{"formula": "Ba2S3", "sg": "No. 109", "xc": "HSE06", "calculated E_gap [eV]": 2.63}
{"formula": "SnGeSSe3", "sg": "Cm", "case": "sheet, 1 layer", "xc": "PET-OMAD-S+D3(BJ) (machine-learned potential)", "formation energy from the elements [eV atom⁻¹]": -0.18}
{"formula": "Mg3Zn2O5", "sg": "C2/m", "xc": "rigid-ion Morse (force field)", "Voigt–Reuss–Hill shear modulus [GPa]": 105.5, "Hill-averaged Young's modulus [GPa]": 263.8, "Poisson's ratio (Hill)": 0.251, "polycrystalline P-wave velocity [km s⁻¹]": 7.926, "aggregate shear-wave velocity VS [km s⁻¹]": 4.571, "ΘD (elastic) [K]": 717.7}
{"formula": "YRu3AlSi", "sg": "No. 187", "case": "neutral antisite ruthenium on the aluminum sublattice (Ru_Al), supercell size: 36 atoms", "xc": "r²SCAN", "N(E) within ~0.4 eV of EF [states/eV per atom]": 0.887}
{"formula": "Al3As2Sb", "sg": "No. 8", "case": "neutral antisite antimony on the aluminum sublattice (Sb_Al) (next to 3 As and 1 Sb), supercell size: 30 atoms", "xc": "HSE06@PBE", "remark": "doubtful", "calculated widest DOS gap near the Fermi level EF [eV]": 0.901}
{"formula": "ordered In0.5Al0.5Sb", "sg": "No. 156", "case": "neutral indium vacancy defect (Vac_In) (site 1 of 3), supercell size: 36 atoms", "xc": "PBE", "remark": "doubtful: the moment doesn't fit the electron count, so bands are partly filled on this k-mesh", "net spin magnetisation per cell [μ_B]": 0.548, "highest spin magnetic moment among all atomic sites [μ_B]": 0.089}
{"formula": "Sc2Ge2Te5", "sg": "No. 164", "case": "neutral antisite germanium on the tellurium sublattice (Ge_Te) (next to 6 Ge), vs. pure elements, 36 atoms/cell", "xc": "LDA", "remark": "doubtful: it includes the strain energy of another functional's geometry", "formation energy E_f [eV]": 1.45}
{"formula": "Pb4SnSe4Te", "sg": "R3m", "xc": "PBEsol", "lattice parameter a [Å]": 4.336, "c lattice constant [Å]": 53.09, "calculated density [g/cm³]": 8.015, "average nearest-neighbor distance ⟨dNN⟩ [Å]": 3.036, "shortest interatomic distance d_min [Å]": 2.971}
{"formula": "ScInN2", "sg": "P4/mmm", "xc": "HSE06", "calculated direct gap Eg,dir [eV]": 2.096}
{"formula": "ordered Sn0.25Ge0.75S0.25Se0.75", "sg": "No. 6", "case": "neutral tin vacancy defect (Vac_Sn), supercell size: 32 atoms", "xc": "r2SCAN+rVV10", "average outward breathing displacement of the defect's nearest neighbours [Å]": -0.081, "largest host-atom relaxation distance [Å]": 0.193}
{"formula": "ordered Mg0.5Hg0.5Se0.5Te0.5", "sg": "No. 156", "case": "aluminum replacing magnesium (Al_Mg), 25% Al-doped", "xc": "r²SCAN", "lattice parameter a [Å]": 4.511, "c lattice constant [Å]": 7.171, "mean dopant–neighbour distance over the 4 closest atoms [Å]": 2.606, "volumetric strain based on volume per atom [%]": 0.672}
{"formula": "ordered Ge0.4Sn0.6", "sg": "No. 12", "case": "neutral tin vacancy defect (Vac_Sn) (next to 4 Sn), supercell size: 30 atoms", "xc": "PBE", "N(E) within ~0.4 eV of EF [states/eV per atom]": 0.276}
{"formula": "(110) chalcopyrite CuAlTe2 surface", "case": "10.8 Å slab", "xc": "MS2", "IP [eV]": 5.17}
{"formula": "hexagonal GaTe", "sg": "No. 194", "case": "2D form, 1 layer thick", "xc": "PBEsol+D3(BJ)", "IP [eV]": 5.10, "measured": "GaTe (C2/m): ionisation energy = 4.95 eV"}
{"formula": "B2 KCl", "sg": "No. 221", "xc": "PBE0@PBE", "calculated direct gap Eg,dir [eV]": 7.344, "measured": "KCl (NaCl structure, Fm-3m): band gap = 8.5 eV (approximate value)"}
{"formula": "(0001) hcp Au surface", "sg": "No. 194", "case": "7.3 Å slab", "xc": "r²SCAN", "remark": "doubtful: it includes the strain energy of another functional's geometry", "surface energy [J m⁻²]": 0.85, "measured": "Au (Fm-3m): mean surface energy = 1.4 J/m² (solid-vapor)"}